TaC (Fm-3m), Sc atom occupying a Ta lattice site, element-rich limits at μ<sub>i</sub> = μ<sub>i</sub>(pure element) or where a vacancy formation energy reaches zero, other compounds neglected / r²SCAN (remark: not checked against measurements) / dissolution energy of Sc from bulk Sc (Ta-rich): -2.10 eV / dissolution energy of Sc from bulk Sc (C-rich): -2.73 eV
an extra Ni atom in hydrogenated amorphous silicon carbonitride (SiCN:H) with 21% H, charge +2, Fermi level at mid-gap, mean over cells' lowest sites / DD-PBE0 on r2SCAN geometries (remark: not checked against measurements; the glass is a bond-switching model; the guest binds to a flaw of the glass in some cells; the glass settled further in some cells) / solution energy (atomic Ni reference): -1.83 eV
a-LaAlO<sub>3</sub>, one H2 molecule, energetically preferred site in one glass model, centered 2.4 Å from the nearest atom of the unperturbed network, closest approach H–O at 2.29 Å / r2SCAN+rVV10 (remark: not checked against measurements; a learned potential made the glass) / solution energy (relative to the free gas, negative if bound): 0.08 eV / zero-point energy (ZPE) contribution to the energy of solution: 0.16 eV
amorphous ZnSnO3, one H2O molecule, at one cell's lowest site, centred 1.18 Å from the nearest atom of the undisturbed glass, closest contact H to O 1.39 Å / rev-vdW-DF2 on r2SCAN+rVV10 geometries (remark: not checked against measurements; a learned potential made the glass; bonds of the glass change; for the intact gas, which may also react with the glass; the energy may include a settling of the glass) / solution energy (relative to the free gas, negative if bound): -0.38 eV
AlTi<sub>2</sub>C (P6<sub>3</sub>/mmc), Ge atom occupying an Al lattice site / optB86b-vdW on r2SCAN geometries (remark: not checked against measurements) / heat of solution of germanium (references: bulk Ge and bulk Al): -0.62 eV
an extra Ti atom in amorphous AlN, charge +4, Fermi level at mid-gap, mean over cells' lowest sites / PBEsol on r2SCAN geometries (remark: not checked against measurements; a learned potential made the glass) / insertion energy relative to bulk Ti: 1.11 eV / solution energy (atomic Ti reference): -4.71 eV
AlOs (Pm-3m), Sc atom occupying an Os lattice site / RPBE on r2SCAN geometries (remark: not checked against measurements) / heat of solution of scandium (references: bulk Sc and bulk Os): 0.13 eV
TaSi<sub>2</sub> (P6<sub>2</sub>22), Fe atom occupying a Ta lattice site / optB86b-vdW on r2SCAN geometries (remark: not checked against measurements) / heat of solution of iron (references: bulk Fe and bulk Ta): 1.66 eV
AlRh (Pm-3m), interstitial I atom, minimum-energy I site, neighbors: 2 Al and 4 Rh, Al dislodged from host lattice sites, HI precursor giving off H<sub>2</sub> / r2SCAN+rVV10 on rescaled r2SCAN geometries (remark: not checked against measurements; the small cell strains the interstitial, raising its energy) / solution energy E<sub>sol</sub> excluding zero-point energy: 12.55 eV / solution energy including r2SCAN zero-point energy: 12.59 eV
an extra Sb atom in amorphous Ta40W35Si25, relaxed from the largest voids, mean over sites / RPBE on r2SCAN geometries (remark: not checked against measurements; a learned potential made the glass; an estimate, as the glass settled further at some sites) / insertion energy relative to bulk Sb: 1.88 eV
Mo<sub>3</sub>Si (Pm-3n), interstitial Ga atom / RPBE on r2SCAN geometries (remark: not checked against measurements) / heat of solution of Ga from bulk gallium: 5.89 eV
WC (P-6m2), Ga atom occupying a W lattice site, element-rich limits at μ<sub>i</sub> = μ<sub>i</sub>(pure element) or where a vacancy formation energy reaches zero, other compounds neglected / r²SCAN (remark: not checked against measurements) / dissolution energy of Ga from bulk Ga (W-rich): 4.83 eV / dissolution energy of Ga from bulk Ga (C-rich): 4.37 eV